First-principles data

HSE12s predicts that SrScPt₂In [I4̄m2, no. 119] has a density of states within about 0.4 eV of the Fermi level of 0.503 states/eV per atom.

PBEsol predicts that TiCoNiZn [F-43m] has a volume of 11.9 Å³ per atom.

r2SCAN gives an antimony-for-gallium substitution in zinc-blende GaAs (dopant: Sb, 6.25%) a lattice constant a of 5.725 Å, a mean distance from the doped site to its 4 nearest neighbours of 2.753 Å and a change in volume per atom of 3.115 %.

PBEsol predicts that a neutral Se vacancy (next to 2 Hf and 1 V) in a sheet of HfTiV2Se8 (36-atom cell, from the pure elements) (remark: doubtful) has a defect formation energy of 1.85 eV.

PBEsol predicts that ordered MnAl₂.₅Ga₀.₅ [Pnnm, no. 58] has a net moment of 0.25 μB per atom.

r2SCAN gives the (100) surface of FeRhCu2 [I-4m2] (3.7 Å film) a surface energy of 2.07 J/m².

PBEsol predicts that a neutral lithium-on-thorium antisite in Li₂ThTl₂S₄ [C2/m, no. 12] (36 atoms/cell) (remark: doubtful) has a net spin moment of the cell of 0.166 μB and a largest spin moment on one atom of 0.024 μB.

LDA gives a neutral F interstitial in SnZnGe2O6 [R3] (40-atom cell, from the pure elements) (remark: doubtful: it includes the strain energy of another functional's geometry) a defect formation energy of -2.28 eV.

r²SCAN0 gives a neutral O interstitial in V2OF4 [P-1] (28-atom cell) a calculated widest gap near the Fermi level of 3.151 eV, a calculated gap between filled and empty levels of 3.151 eV, a net spin moment of the cell of 14 μB and a largest spin moment on one atom of 1.668 μB.

r2SCAN gives the (010) facet of La₃Ir₃Ga₂ [Cmcm, no. 63] (11.8 Å thick) a density of states within about 0.2 eV of the Fermi level of 0.522 states/eV per atom.

r²SCAN+D3(BJ) predicts that a sheet of NbSe2I2 [C2/m] (2 layers) has a cleavage energy of 0.25 J/m².

PBEsol gives a neutral vacancy on the silicon sublattice in ordered Ni₂Ge₀.₅Si₀.₅ [P4mm, no. 99] (24-atom supercell, referenced to the pure elements) a defect formation energy of 3.42 eV.

r2SCAN predicts that a neutral antimony-on-cobalt antisite (4-fold site) in MgCo₆SbAs₃ [P6̄m2, no. 187] (33 atoms/cell) has a density of states within about 0.4 eV of the Fermi level of 0.507 states/eV per atom, a spin polarisation near the Fermi level of -3.60 % and a largest spin moment on one atom of 1.443 μB.

HSE06 gives TiAuIn [Cmcm, no. 63] a calculated band gap of 0.00 eV.

HSE06 predicts that Ga₂AlP₂As [P1, no. 1] has a calculated widest gap near the Fermi level of 2.097 eV and a calculated gap between filled and empty levels of 2.097 eV.

HSE12 gives the (112̄0) facet of CdZn₂STe₂ [P3m1, no. 156] (8.5 Å thick) an electron affinity of 3.37 eV.

r²SCAN+D3(BJ)-ATM predicts that a sheet of In5GaSe3S3 [Cm] (1 layer) has a hole mass (harmonic mean over directions) of 3.073 m_e.

GW (G0W0 from r²SCAN) predicts that NaLiMnBr₂Cl₂ [Pm, no. 6] has a calculated band gap of 5.70 eV.

HSE06 gives the (110) facet of V₉Ir [C2/m, no. 12] (7.9 Å thick) a calculated band gap of 0.00 eV.

BEEF-vdW gives a lanthanum-for-calcium substitution (next to 3 Ag, 6 P and 3 Zn) in Ca₃Ag₂Zn₂P₄ [P3̄m1, no. 164] (substituted fraction x = 1/9) a density of states within about 0.4 eV of the Fermi level of 0.167 states/eV per atom.

PBEsol gives neutral copper in an interstitial position in KNaTiF₆ [P312, no. 149] (27 atoms/cell) a net spin moment of the cell of 1 μB and a largest spin moment on one atom of 0.333 μB.

HSE06 gives Rh₂Ga₅ [P1̄, no. 2] a density of states within about 0.4 eV of the Fermi level of 0.170 states/eV per atom.

MACE-MPA-0 (machine-learned potential) predicts that a neutral vacancy on the sulfur sublattice (site 1 of 3) in ordered Cd₀.₅Zn₀.₅S₀.₇₅Te₀.₂₅ [Pm, no. 6] (32-atom supercell, referenced to the pure elements) has a defect formation energy of 3.14 eV.

PET-OMat-S (machine-learned potential) predicts that the (001) facet of TiMo₆ [Fmmm, no. 69] (15.4 Å thick) has a surface energy of 2.82 J/m².